formula & symmetry & case & method & remark & isotropic ²⁹Si hyperfine parameter A$_{iso}$ [MHz] & ²⁹Si dipolar hyperfine coupling T (A∥ = a$_{iso}$ + 2T) [MHz] \\
\hline
α-quartz SiO$_{2}$ & - & point defect Os$_\text{Si}$, charge +2, spin 1, about C2 symmetry, nucleus: Si with 4 O at 1.58 to 1.74 Å, 3.25 Å from the atom with the most spin, mean of 2 alike & PBEsol on HSE06 geometries & the ground state is unsure; the isotropic part lacks core polarization & -8.14 & -1.14 \\
θ-Al$_{2}$O$_{3}$ & - & Si$_\text{Al}$-Si$_\text{Al}$ associate, charge -1, spin 1/2, on the Al site with 4 O at a mean 1.77 Å and the Al site with 6 O at a mean 1.93 Å, about Cs symmetry, nucleus: Si with 3 O at 1.67 to 1.70 Å and 1 Si at 2.23 Å, part of the defect and with the most spin & PBEsol on HSE06 geometries & this charge is never the stable one; the isotropic part lacks core polarization & -95.7 & -16.5 \\
4H-SiC & P6$_{3}$mc, no. 186 & F$_\text{i}$-Sc$_\text{Si}$ associate, 4H polytype, charge +1, spin 1/2, on the quasi-cubic site of Si, about Cs symmetry, nucleus: Si with 4 C at 1.84 to 1.97 Å and 1 Sc at 2.60 Å, 1.88 Å from the atom with the most spin & DD-PBE0 on HSE06 geometries & the isotropic part lacks core polarization & 17.9 & -1.13 \\
Si & - & S$_\text{Si}$-In$_\text{Si}$ associate, charge 0, spin 1/2, about C3v symmetry, nucleus: Si with 4 Si at 2.36 to 2.37 Å, 5.87 Å from the atom with the most spin, mean of 6 alike & r2SCAN on HSE06 geometries & probably depends on the cell's size; the isotropic part lacks core polarization & -19.2 & -0.60 \\
h-BN & - & Si$_\text{B}$-Si$_\text{B}$ associate, at the measured lattice, charge +1, spin 1/2, about C1 symmetry, nucleus: Si with 4 N at 1.65 to 1.93 Å, part of the defect, 2.81 Å from the atom with the most spin & r2SCAN on HSE06 geometries & the isotropic part lacks core polarization & 2.23 & -0.80 \\
cubic diamond (C) & - & Si$_\text{C}$-B$_\text{C}$ associate, charge 0, spin 1/2, about C3v symmetry, nucleus: Si with 3 C at 1.73 Å and 1 B at 1.83 Å, part of the defect, 1.83 Å from the atom with the most spin & HSE06 & the isotropic part lacks core polarization & -147 & -49.4 \\
beta-Si$_{3}$N$_{4}$ & P6$_{3}$/m, no. 176 & P$_\text{Si}$-Mg$_\text{Si}$ associate, charge +1, spin 1, about C1 symmetry, nucleus: Si with 4 N at 1.71 to 1.74 Å, 1.74 Å from the atom with the most spin & HSE06 & the isotropic part lacks core polarization & 13.9 & 0.16 \\
polar orthorhombic HfO$_{2}$ & Pca2$_{1}$, no. 29 & Si$_\text{Hf}$-F$_\text{O}$ associate, charge 0, spin 1/2, on the O site with 3 Hf at a mean 2.10 Å, about C1 symmetry, nucleus: Si with 3 O at 1.69 to 1.72 Å, part of the defect and with the most spin & HSE06 & this charge is never the stable one; the electron may be partly the host's own; the isotropic part lacks core polarization & -1702 & -58.0 \\
zircon (ZrSiO$_{4}$) & - & V$_\text{O}$-La$_\text{Zr}$ associate, charge 0, spin 1/2, about Cs symmetry, nucleus: Si with 3 O at 1.61 to 1.62 Å, with the most spin & PBEsol on HSE06 geometries & this charge is never the stable one; the isotropic part lacks core polarization & -492 & -38.7 \\
sinoite (Si$_{2}$N$_{2}$O) & - & substitutional vanadium impurity at the Si site, charge -1, spin 1, about C1 symmetry, nucleus: Si with 1 O at 1.63 Å and 3 N at 1.67 to 1.74 Å, 3.0 Å from the atom with the most spin & r2SCAN on HSE06 geometries & the isotropic part lacks core polarization & -12.8 & -0.82 \\
HfSiO4 & I41/amd & B on Si's site next to Si on Hf's site, charge 0, spin 1/2, about C1 symmetry, nucleus: Si with 4 O at 1.57 to 1.67 Å, 3.25 Å from the atom with the most spin & r2SCAN on HSE06 geometries & a lower, rearranged state exists; the isotropic part lacks core polarization & 2.02 & -0.42 \\
zinc-blende SiGe & F-43m & Co on Si's site, an ordered alloy, charge 0, spin 1/2, about C3v symmetry, nucleus: Si with 4 Ge at 2.39 to 2.41 Å, 3.97 Å from the atom with the most spin, mean of 3 alike & HSE06 & may be spin-contaminated; the isotropic part lacks core polarization & -19.9 & -2.53 \\
A-La$_{2}$O$_{3}$ & - & Si$_\text{La}$-N$_\text{O}$ associate, charge +1, spin 1/2, on the O site with 6 La at a mean 2.73 Å, about Cs symmetry, nucleus: Si with 4 O at 1.65 to 1.68 Å, part of the defect, 3.62 Å from the atom with the most spin & HSE06 & this charge is never the stable one; the isotropic part lacks core polarization & 0.86 & -0.36 \\
cubic Y$_{2}$O$_{3}$ & - & Si$_\text{Y}$-N$_\text{O}$ associate, charge +3, spin 1/2, on the Y site with 6 O at a mean 2.28 Å, about C1 symmetry, nucleus: Si with 3 O at 1.64 to 1.66 Å and 1 N at 1.81 Å, part of the defect, 1.81 Å from the atom with the most spin & DD-PBE0 on HSE06 geometries & the isotropic part lacks core polarization & 27.5 & 0.42 \\